| Compound | Space group | Case | Functional | Remark | Result | lab value |
|---|---|---|---|---|---|---|
| Br6SrTh | C2/m, No. 12 | - | HSE06+D3(BJ) | - | average volume per atom 36 A^3/atom | - |
| MgBi2F12 | P-1 | - | HSE06+D3(BJ) | - | K0 19 GPa | - |
| Cu4InSr | F-43m, No. 216 | - | WC | - | average volume per atom 16 A^3/atom | - |
| CoPd3 | I4/mmm, No. 139 | - | PET-OMat-S (machine-learned potential) | - | average volume per atom 14 A^3/atom | - |
| Ga2Pt2Rh | P-3m1, No. 164 | - | GGA-PBEsol | without LO-TO splitting | highest-frequency Γ mode without LO–TO splitting 233 1/cm | - |
| Si2Ta2TiZr | P4mm, No. 99 | - | HSE06 | - | lowest optical phonon frequency at Γ (imaginary shown as negative) 131.9 1/cm | - |
| AgGaS2 | C2/m, No. 12 | - | PBE0 | - | calculated band-gap energy 2.4 eV | AgGaS2 (I-42d): band gap = 2.64 eV (300 K, direct, absorption) |
| CdSeTe3Zn3 | Amm2, No. 38 | biaxial ε∥ = +0.5%, (010) plane | M08-HX | - | calculated direct gap Eg,dir 4.199 eV | - |
| B3CHf2 | Imm2, No. 44 | - | r²SCAN-L | - | enthalpy of formation -0.6 eV per atom | - |
| AuCuInZr | F-43m, No. 216 | - | GGA-PBEsol | without LO-TO splitting | highest-frequency Γ mode without LO–TO splitting 158 1/cm | - |
| AgLi2LaP2 | P-3m1 | - | GW (G0W0@PBE) | - | calculated band-gap energy 0.5 eV | - |
| AsP2SeY4 | P2/m, No. 10 | (001) plane strained biaxially by +1.5%, remaining dimensions unchanged | r²SCAN | - | lowest optical phonon frequency at Γ (imaginary shown as negative) 102.6 1/cm | - |
| AlIr2SiSr2 | P4mm, No. 99 | - | HSE06 | - | average volume per atom 24 A^3/atom | - |
| 2H-CuO2Y | - | +1.2% shear, axes [11-20] and [1-100] | GGA-PBEsol | - | static dielectric constant ε0 11 | - |
| AgAuPtY | I-4m2, No. 119 | -0.5% uniaxial deformation along [001] | r²SCAN | - | average volume per atom 19 A^3/atom | - |
| Ni5Zr | Cmmm, No. 65 | - | PET-OMat-S (machine-learned potential) | - | average volume per atom 12 A^3/atom | - |